{"formula": "CdKFr₂F₆", "sg": "#87", "case": "neutral missing F atom (VF) (site 2 of 2), 30-atom cell", "xc": "HSE", "remark": "doubtful: a label or description may not fit the structure that was computed", "density of electronic states g(E) within roughly 0.4 eV on either side of the Fermi level [states/eV per atom]": 0.465}
{"formula": "AuKC₂", "sg": "#123", "case": "Hg-on-Au substitution (HgAu), 1 in 8", "xc": "r²SCAN", "remark": "doubtful", "substitutional energy [eV]": 1.46}
{"formula": "PtCoGe", "sg": "P3m1", "case": "(11-20) surface, 6.1 Å film", "xc": "GGA-PBEsol", "surface energy σ [J m⁻²]": 1.60}
{"formula": "Ga₂Te₅", "sg": "#36", "case": "2D slab, 1 layer", "xc": "HSE06+D3", "cleavage energy E_cl [J m⁻²]": 0.21}
{"formula": "γ-CuBe (110)", "case": "3.8 Å film", "xc": "r²SCAN", "workfunction [eV]": 4.92}
{"formula": "Cd3S2Te", "sg": "Fdd2", "case": "(010) surface, 12.8 Å film", "xc": "r²SCAN", "surface energy σ [J m⁻²]": 0.32}
{"formula": "Pt8Pd", "sg": "I4/mmm", "case": "(110) surface, 11.7 Å film", "xc": "GGA-PBEsol", "theoretical energy band gap [eV]": 0.00}
{"formula": "ordered TiTa₀.₅Nb₀.₅C₂", "sg": "#99", "case": "Sc-on-Ti substitution (ScTi) (site 1 of 2), 1 in 8", "xc": "HSE", "density of electronic states g(E) within roughly 0.4 eV on either side of the Fermi level [states/eV per atom]": 0.203}
{"formula": "ScCaSe₂", "sg": "#123", "case": "Hf-on-Ca substitution (HfCa), 1 in 8", "xc": "SCAN+rVV10", "density of electronic states g(E) within roughly 0.4 eV on either side of the Fermi level [states/eV per atom]": 0.398}
{"formula": "Sc₅CN₄ (001)", "sg": "#87", "case": "9.0 Å film", "xc": "HSE", "theoretical energy band gap [eV]": 0.00}
{"formula": "Al₂PdPtLa", "sg": "#129", "xc": "r2SCAN+SOC", "ΔH_f [eV/atom]": -1.07}
{"formula": "AlPdIrZr", "sg": "#216", "case": "neutral missing Al atom (VAl), 32-atom cell", "xc": "r²SCAN", "density of electronic states g(E) within roughly 0.4 eV on either side of the Fermi level [states/eV per atom]": 0.506}